Simulation summary

amorphous InGaZnO4, O atom (bonded to 1 In, 1 Ga and 1 Zn; 3.40 Å from the defect) at an O vacancy with one H 3.5 Å away (charge -1; as H on metal; the missing O was bonded to 3 In and 1 Zn; the metals nearest to the vacant site are Zn at 1.5 Å, Zn at 1.7 Å, Zn at 1.8 Å, Zn at 2.4 Å and Zn at 3.2 Å) / HSE06 on r2SCAN geometries (remark: such values missed their lab check; a learned potential made the glass; metals trap two of the electrons, and in HSE06 such forms are almost never as stable as charge +1; includes a lasting rearrangement of the glass) / quadrupole coupling C_Q of ¹⁷O: 4.77 MHz
RhAl(110)/SiO2(0001) coincidence interface (α-quartz, O-terminated), P on Rh site, one solute atom per 1.25 nm², with SiO2 strained 0.9% and -1.1% to fit a 10:6 surface-cell match at 0° rotation / r2SCAN (remark: not checked against measurements; an idealized interface, with no sites tried inside the SiO2; the partner has distorted; a lower, rearranged form isn't counted; the conductor would break within itself first; the fracture surfaces are metastable; the bare oxygen-rich face may have a lower form) / free-surface segregation energy from a substitutional site in bulk RhAl (negative if bound) (solute on the RhAl fracture surface): -4.56 eV
reconstructed hydroxylated hexagonal La2O3(0001) with OH groups after adsorption of 5.0 HF/nm², removal of one surface atom as H2O(g), 1.20 nm^2 surface supercell / r2SCAN+rVV10 (remark: not checked against measurements; a rebuilt layer, which a real surface needn't reach; an upper bound) / removal energy (at the easiest site found, with any ligands taken from the surface): 1.80 eV
a single Mn adatom on Ag(111) under 3% of biaxial compression / r2SCAN+rVV10 (remark: this method missed its lab check on metal adatoms) / adsorption energy from the free atom (negative if bound): -1.897 eV
reaction Ni(dmap)2* → Ni(dmap)* + dmap* on Al/Ni-terminated NiAl(110) precovered with 1.8 dmap per nm², 1.64 nm² cell, dmap: 1-dimethylamino-2-propoxide / r2SCAN+rVV10//rev-vdW-DF2 (remark: the same calculation in rev-vdW-DF2 missed its lab check on clean surfaces' barriers; the layer rearranges into a higher form than its reference, and a lower one may exist; the search may have missed a lower arrangement of the layer; DFT didn't follow the whole path) / activation barrier from the adsorbed reactant: 0.58 eV
regular O atom near the interface of SiO2 on Si0.75Ge0.25(001) strained to Si, 0.2 Å into the Si0.75Ge0.25 from interface 2, total charge +1, reaction: H in a bond of the channel → H on the interface's O / r2SCAN + transition-state theory with a kT/h prefactor (remark: one path at one site in one model; more than one step, with one saddle converged; not checked against measurements) / log10 of the zero-point-corrected forward rate per second (at 125 °C): -6.2 / log10 of the zero-point-corrected forward rate per second (at 400 °C): 1.8 / log10 of the zero-point-corrected reverse rate per second (at 125 °C): -3.9 / log10 of the zero-point-corrected reverse rate per second (at 400 °C): 3.2
Au [Fm-3m], Mo migration by the vacancy mechanism, path: the lowest for long-range travel, on Au's site, paired with a vacancy of Au / r2SCAN (remark: the same calculation in PBEsol missed its lab check) / migration volume (positive if pressure raises the barrier): 4.0 Å³ / slope of the migration barrier with tensile biaxial strain in the (111) plane (minimum over orientations): -34 meV/% / slope of the migration barrier with tensile biaxial strain in the (111) plane (maximum over orientations): -8 meV/% / slope of the migration barrier with tensile strain under uniaxial stress along [100] (minimum over orientations): -63 meV/% / slope of the migration barrier with tensile strain under uniaxial stress along [100] (maximum over orientations): 28 meV/%
glassy ZrF4, reaction ZrBr2* + F* + HBr(g) → ZrBr3* + HF(g) at a top Zr atom (originally bonded to 6 F), 1.39 nm^2 surface supercell / HSE06-D3(BJ)//r2SCAN+rVV10 (remark: not checked against measurements; a state may be metastable; one site of one small amorphous model) / reaction energy of the ligand's uptake: 0.66 eV
the aqueous cleavage of the Ge-O bond of Ge(OH)3-OGe(OH)3 (a cluster model of GeO2) by HF, no further explicit waters, etchant at 1 mol/L, an alternative to the lowest path found, associative path / PBE0-D3(BJ)/SMD//B3LYP-D4 (remark: this method missed its lab check) / Gibbs energy barrier at 25 °C (largest rise from the reactants or any minimum reached first): 76.4 kJ/mol
MoC [P-6m2], Bi migration by the vacancy mechanism, on C's site, paired with a vacancy of C, rich limits set by the pure elements or spontaneous vacancies, ignoring other compounds / r2SCAN (remark: this method missed its lab check; diffusion in real samples may be far faster) / activation energy of diffusion with equilibrium vacancies (Mo-rich): 4.96 eV / activation energy of diffusion with equilibrium vacancies (C-rich): 5.39 eV
a single Fe adatom at a close-packed step of Ir(100) / r2SCAN+rVV10 (remark: this method missed its lab check on metal adatoms) / adsorption energy at the step's foot, from the free atom (negative if bound): -5.773 eV
exchange reaction SiH2ClCH2CH3(g) + Zn(C2H5)2(g) → SiH2(CH2CH3)2(g) + Zn(C2H5)Cl(g) / r2SCAN-D4//ωB97X-D3(BJ) (remark: not checked against measurements) / activation enthalpy at 298 K (from separated reactants, singlet path): 80.0 kJ/mol
4H-silicon carbide, defect pair of As substituting for Si and a C interstitial, energetically preferred configuration in each charge state / DD-r2SCAN (remark: not checked against measurements) / relaxation volume (charge -1, Fermi level at the valence band top): 14.4 Å³ / relaxation volume (charge -1, Fermi level at the conduction band bottom): 13.9 Å³ / slope of the formation energy with tensile biaxial strain in the (001) plane (charge -1, Fermi level at the valence band top): -456 meV/% / slope of the formation energy with tensile strain under uniaxial stress along [100] (charge -1, Fermi level at the valence band top, minimum over orientations): -274 meV/% / slope of the formation energy with tensile strain under uniaxial stress along [100] (charge -1, Fermi level at the valence band top, maximum over orientations): -14 meV/%
gaseous Ir(NH2NH)Cl2 / PBE0-D3(BJ)//ωB97X-D3(BJ) (remark: strong spin-orbit coupling is left out) / energy of the triplet relative to the singlet: 16.9 kJ/mol
a-Al2O3/a-In3GaZn2O8 stack, O vacancy with added N (charge +1; 7.0 Å into the amorphous In3GaZn2O8 from the interface; nearest its centre are N at 0.0 Å, O at 1.5 Å and In at 2.2 Å) in a stack / PBEsol on HSE06 geometries (remark: atoms' shifts narrowly missed their lab check; one small model of the interface; includes a wider rearrangement of the stack) / initial-state O 1s binding-energy shift caused by the defect (one atom 3.1 Å from the defect's centre): 0.03 eV / initial-state Zn 2p binding-energy shift caused by the defect (one atom 3.1 Å from the defect's centre): 0.50 eV / initial-state In 3d binding-energy shift caused by the defect (one atom 3.3 Å from the defect's centre): 0.11 eV / initial-state O 1s binding-energy shift caused by the defect (one atom 3.3 Å from the defect's centre): 0.37 eV / initial-state Zn 2p binding-energy shift caused by the defect (one atom 3.3 Å from the defect's centre): 0.52 eV / initial-state In 3d binding-energy shift caused by the defect (one atom 3.4 Å from the defect's centre): 0.07 eV
amorphous GeS2, reaction S-S + NH3 → S-NH2 + H-S of one molecule with one S-S bond, at one 2.02 Å bond picked as typical, with the attacked S bonded to 1 S and 1 Ge, and the leaving S to 1 S and 1 Ge at an angle of 105° to the bond / rev-vdW-DF2 on r2SCAN+rVV10 geometries (remark: the same calculation in r2SCAN+rVV10 missed its lab check on reaction energies; a learned potential made the glass) / reaction energy (from the free gas and the empty glass, negative if favourable): 0.37 eV
Mg interstitial in a-Nb2O5, Fermi energy at midgap / r2SCAN+rVV10 on r2SCAN geometries (remark: not checked against measurements; a learned potential made the glass) / most stable charge state: 2 e
a-In-Zn-O (cation ratio In:Zn = 1:5), O atom (bonded to 2 In and 2 Zn; 3.65 Å from the defect) at an O vacancy holding two H (charge +2; as one H on metal and a hydroxyl; the missing O was bonded to 4 Zn; nearest metals Zn at 1.9 Å, Zn at 2.0 Å, Zn at 2.2 Å, Zn at 2.4 Å and Zn at 2.7 Å) / LAK on r2SCAN geometries (remark: such values missed their lab check; a learned potential made the glass) / quadrupole coupling C_Q of ¹⁷O: 1.69 MHz
cubic NbC (niobium monocarbide) [Fm-3m], Rh diffusion via vacancies, at a C lattice site with a paired C vacancy, rich limits bounded by the pure elements or by spontaneously forming vacancies, no competing compounds included / r2SCAN (remark: this method missed its lab check; diffusion in real samples may be far faster) / activation energy of diffusion with equilibrium vacancies (Nb-rich): 2.79 eV / activation energy of diffusion with equilibrium vacancies (C-rich): 2.85 eV
second transition state of F⁻ attack on the SiGe model cluster Si(OH)3-Ge(SiH3)3 in aqueous solution (Si–Ge cleavage pathway), 3 further explicit waters, etchant at 1 mol/L, associative path; at this point: Si-Ge breaks / B3LYP-D4/C-PCM / Si-Ge distance (bond to the leaving group): 2.826 Å / magnitude of the imaginary frequency: 64 cm-1
Cu2O(111) (clean surface), surface Cu atom (bonded to O; 2.9 Å below the adsorbate-free surface's top heavy atom; one of 3 alike) beside reacted AlMe2(OiPr) (split into C4H10AlO (on Cu and O) and CH3 (on O)), surface coverage 0.81 nm⁻² / r2SCAN on r2SCAN+rVV10 geometries (remark: another termination may be more stable; the surface is metastable, as it has a lower form; includes a rearrangement of the slab; other products may be lower) / Bader charge of Cu (ground state): 0.25 e / Bader charge of Cu (with the core hole, counting its charge): 0.77 e / range of the initial-state Cu 2p3/2 shifts over the like atoms (highest less lowest): 0.20 eV
monoclinic hafnia [P21/c], defect pair of C substituting for O and Ti substituting for Hf, charge -1, spin 1/2, on the O site with 4 Hf at a mean 2.20 Å, about C1 symmetry, nucleus: Ti with 6 O at 1.93 to 2.36 Å and 1 C at 1.98 Å, part of the defect, 1.98 Å from the atom with the most spin / PBEsol on HSE06 geometries (remark: transition-metal guests' couplings missed their lab check; this charge is never the stable one; the orbital term is left out, and may be large) / axial ⁴⁷Ti hyperfine coupling b (A∥ = a + 2b): -0.80 MHz
surface step C2H5* + O* → C2H4* + OH* on the (100) face of rhodium / harmonic transition-state theory on optB88-vdW//rev-vdW-DF2 (remark: the same calculation in rev-vdW-DF2 missed its lab check on barriers; a lower path, on which other bonds change too, may exist) / log10 of the forward rate constant in s⁻¹ (200 °C, per site at unit coverages): 5.1 / log10 of the forward rate constant in s⁻¹ (300 °C, per site at unit coverages): 6.3 / log10 of the forward rate constant in s⁻¹ (400 °C, per site at unit coverages): 7.2 / log10 of the backward rate constant in s⁻¹ (300 °C, per site at unit coverages): 2.9
the aqueous cleavage of the Si-N bond of Si(NH2)3-N(CH3)SiH3 (a cluster model of SiCN) by water, 3 further explicit waters, in pure water, associative path / ωB97M-V/SMD//B3LYP-D4 (remark: this method missed its lab check; ωB97M-V's Si-N barriers are far below those from measured etch rates) / Gibbs energy barrier at 25 °C (largest rise from the reactants or any minimum reached first): 83.4 kJ/mol / log10 of the Eyring rate per bond in s⁻¹ (25 °C, in pure water): -1.8
aqueous conversion of [Ta(C4H3O6)(OH)4]²⁻ (distorted octahedral, singlet, ligand bound by 1 alcohol O and 1 carboxyl O, protonated at alcohol O) to [TaO(C4H3O6)(OH)2]²⁻ (octahedral, singlet, ligand bound by 1 alcohol O and 2 carboxyl O, protonated at alcohol O), balanced by liquid water; ligand, in any protonation state: L-tartrate / LC-ωPBE-D3(BJ)/SMD//B3LYP-D4 with no outer waters (remark: not checked against measurements) / standard Gibbs energy change at 25 °C: -9.2 kJ/mol
otherwise unpassivated InAs(110) surface, reaction AsH2C(CH3)3(g) + CH3* → AsHC(CH3)3* + CH4(g) (exchange with a surface group; the molecule's H atom bonds to the surface group's C atom, and the rest of the molecule stays on the surface) at a surface In atom, H adsorbed on a neighbouring As atom, 1.57 nm² slab cell / RPBE//r2SCAN+rVV10 (remark: not checked against measurements) / adsorption energy before reaction (negative if bound): -0.07 eV / reaction energy (from the separated reactants to the separated products): -0.75 eV / reaction energy (from the separated reactants to the adsorbed products, before desorption): -0.57 eV / desorption energy of the gaseous product: -0.18 eV
non-crystalline Al2O3 on top of a single WSe2 monolayer, O dangling bond (backed by one Al) (charge -1; 1.7 Å into the amorphous Al2O3 from the interface; nearest its centre are O at 0.0 Å, H at 1.0 Å and Al at 1.8 Å) in a stack / PBEsol on HSE06+D3(BJ) geometries (remark: atoms' shifts narrowly missed their lab check; one small model of the interface; includes a wider rearrangement of the stack; a bond of the stack has broken; the defect has rebonded away from its first site) / initial-state O 1s binding-energy shift caused by the defect (one atom 0.0 Å from the defect's centre): 0.01 eV / initial-state Al 2p binding-energy shift caused by the defect (one atom 1.8 Å from the defect's centre): 0.31 eV / initial-state Al 2p binding-energy shift caused by the defect (one atom 2.0 Å from the defect's centre): -0.17 eV / initial-state O 1s binding-energy shift caused by the defect (one atom 2.4 Å from the defect's centre): -0.37 eV / initial-state O 1s binding-energy shift caused by the defect (one atom 2.7 Å from the defect's centre, the 3rd highest in value of 3 sorts there): -0.76 eV / initial-state O 1s binding-energy shift caused by the defect (one atom 2.7 Å from the defect's centre, the 2nd highest in value of 3 sorts there): -0.39 eV
B4 zinc oxide, defect pair of Al substituting for Zn and Cu substituting for Zn, charge +1, Cs symmetry, local vibrational mode: the 3rd highest of 7, mainly a stretch of O-Al / PBEsol at r2SCAN's lattice (remark: its lab check passed, but had no case like this) / harmonic wavenumber: 662 cm-1
P diffusion in Mo (bulk) / PBEsol (remark: the same calculation in r2SCAN missed its lab check) / migration barrier of the pair of substitutional P and a vacancy on Mo sites: 1.21 eV / migration barrier of the P interstitial or interstitialcy: 0.30 eV
elementary reaction Si3H8* → SiH3SiHSiH3* + H* on Si-terminated WSi2(112) (tetragonal phase) at a preadsorbed Si coverage of 14.5 nm⁻², cell cross-section 1.24 nm^2 / RPBE//rev-vdW-DF2 (remark: the surface itself rearranges; the layer rearranges into a lower form than its reference; an adsorbed state may be short-lived; the search may have missed a lower arrangement of the layer; the reactant is unbound in this method, so this means little) / activation barrier from the adsorbed reactant: 0.46 eV
w-aluminum nitride, defect pair of B substituting for Al and Y substituting for Al, charge -1, spin 1/2, about Cs symmetry, nucleus: N with 1 B at 1.59 Å and 3 Al at 1.91 to 1.92 Å, 1.59 Å from the atom with the most spin, mean of 2 alike / r2SCAN on HSE06 geometries (remark: in a test radical the isotropic part was over 25% off the all-electron value) / isotropic ¹⁴N hyperfine coupling a: 17.2 MHz / axial ¹⁴N hyperfine coupling b (A∥ = a + 2b): 1.94 MHz
a-In-Zn-O (cation ratio In:Zn = 1:1), O atom (bonded to 2 In and 2 Zn; 2.96 Å from the defect) at an O vacancy with one H 2.3 Å away (charge -1; as H on metal; the missing O was bonded to 1 In and 3 Zn; the metals nearest to the vacant site are In at 1.9 Å, Zn at 2.0 Å, Zn at 2.2 Å, Zn at 2.2 Å and In at 3.0 Å) / r2SCAN (remark: not checked against measurements; a learned potential made the glass; it may ionize in a larger cell; metals trap two of the electrons, and in HSE06 such forms are almost never as stable as charge +1; without the cell's charged background, about 0.2 eV higher per unit of positive charge; with the core hole its sign may differ) / initial-state O 1s binding-energy shift (relative to its element's mean in the defect-free film): 0.09 eV / initial-state O 1s binding-energy shift (relative to the same atom without the defect): 0.08 eV